ligand-exchange intermediate for IrCl3(g) + Al(CH3)3(g) → Ir(CH3)Cl2(g) + Al(CH3)2Cl(g), triplet, with both the old and the new bonds, off the path by ωB97X-D3(BJ) => distance between the Al and Cl atoms that become bonded in the reaction 2.26 Å, Mayer bond order of the new Al–Cl bond made by the reaction 0.71
ligand-exchange intermediate for Al(CH3)2Cl(g) + AlI3(g) → Al(CH3)2I(g) + AlClI2(g), S = 0, new bonds formed and old bonds not yet broken by ωB97X-D3(BJ) => Al-Cl internuclear distance for the bond broken in going from reactants to products 2.33 Å, Mayer bond order of the reaction's scissile Al–Cl bond 0.58, Al-I internuclear distance for the bond broken in going from reactants to products 2.58 Å, Mayer bond order of the reaction's scissile Al–I bond 0.79, distance between the Al and I atoms that become bonded in the reaction 2.67 Å, Mayer bond order of the new Al–I bond made by the reaction 0.58
ligand-exchange intermediate for Al(CH3)2Cl(g) + AlH3(g) → AlH(CH3)2(g) + AlH2Cl(g), S = 0, new bonds formed and old bonds not yet broken by ωB97X-D3(BJ) => distance between the Al and Cl atoms that become bonded in the reaction 2.28 Å, Mayer bond order of the new Al–Cl bond made by the reaction 0.66
transition state for the gas-phase ligand-exchange reaction HfCl4 + Al(C2H5)3 → Hf(C2H5)Cl3 + Al(C2H5)2Cl, S = 0 pathway, step 2 of 2 by ωB97X-D3(BJ) => distance between the Al and Cl atoms that become bonded in the reaction 2.18 Å, Mayer bond order of the new Al–Cl bond made by the reaction 0.86
the transition state of the gas-phase ligand exchange BCl3 + AlI3 → BCl2I + AlClI2, singlet path, step 2 of 2 by ωB97X-D3(BJ) => distance between the Al and Cl atoms that become bonded in the reaction 2.16 Å, Mayer bond order of the new Al–Cl bond made by the reaction 0.95
the reactant complex of the gas-phase ligand exchange AlCl3 + Al(C2H5)3 → Al(C2H5)Cl2 + Al(C2H5)2Cl, singlet by ωB97X-D3(BJ) => distance between the Al and Cl atoms that become bonded in the reaction 2.52 Å, Mayer bond order of the new Al–Cl bond made by the reaction 0.35
gaseous [AlCl2(SH)]2 by PBE0-D3(BJ) => Al-L bond length (L bound through Cl) 2.095 Å, Al-L bond length (L bound through S) 2.341 Å, intrinsic atomic orbital charge on the central Al 0.85 e, net Bader charge on the Al center 2.39 e, distance between the two central atoms 3.107 Å
gaseous AlClI, name: chloroiodoaluminium by ωB97X-D3(BJ) => internuclear separation R(Al–Cl) 2.101 Å, internuclear separation R(Al–I) 2.462 Å, angle Cl-Al-I 118 deg
the product complex of the gas-phase ligand exchange MoOCl3 + AlH(CH3)2 → MoH(O)Cl2 + Al(CH3)2Cl, doublet by ωB97X-D3(BJ) => distance between the Al and Cl atoms that become bonded in the reaction 2.29 Å, Mayer bond order of the new Al–Cl bond made by the reaction 0.59
transition state for the gas-phase ligand-exchange reaction MoOCl4 + Al(C2H5)3 → MoO(C2H5)Cl3 + Al(C2H5)2Cl, along the singlet reaction coordinate by ωB97X-D3(BJ) => d(Al–Cl) of the forming bond 2.16 Å, Mayer bond index for the forming Al-Cl bond 0.89
an intermediate of the gas-phase ligand exchange ScCl3 + Al(CH3)3 → Sc(CH3)Cl2 + Al(CH3)2Cl, singlet, with both the old and the new bonds by ωB97X-D3(BJ) => distance between the Al and Cl atoms that become bonded in the reaction 2.35 Å, Mayer bond order of the new Al–Cl bond made by the reaction 0.50
reactant complex of the gas-phase ligand exchange ScCp2Cl + AlH3 → ScHCp2 + AlH2Cl, singlet spin state by ωB97X-D3(BJ) => distance between the Al and Cl atoms that become bonded in the reaction 3.59 Å, Mayer bond order of the new Al–Cl bond made by the reaction 0.00
transition state for the gas-phase ligand-exchange reaction NbCl5 + AlH(CH3)2 → NbHCl4 + Al(CH3)2Cl, S = 0 pathway, step 2 of 2 by ωB97X-D3(BJ) => distance between the Al and Cl atoms that become bonded in the reaction 2.22 Å, Mayer bond order of the new Al–Cl bond made by the reaction 0.74
the transition state of the gas-phase ligand exchange NbCl5 + AlH3 → NbHCl4 + AlH2Cl, singlet path, step 2 of 2 by ωB97X-D3(BJ) => distance between the Al and Cl atoms that become bonded in the reaction 2.21 Å, Mayer bond order of the new Al–Cl bond made by the reaction 0.76
gas-phase abstraction pathway from Al(CH3)2Cl + CH3 to Al(CH3)2 + CH3Cl by ωB97X-D3(BJ) => R_Al–Cl (reacting bond in reactant 1) 2.11 Å, BO_Mayer(Al–Cl) of the reacting bond in reactant 1 1.14, Hirshfeld stockholder charge of the first reactant's aluminum atom 0.58 e
transition state of the gas-phase ligand exchange SiHCl3 + Al(N(CH3)2)3 → SiHCl2N(CH3)2 + Al(N(CH3)2)2Cl, along the singlet reaction coordinate by ωB97X-D3(BJ) => d(Al–Cl) of the forming bond 2.63 Å, Mayer bond index for the forming Al-Cl bond 0.28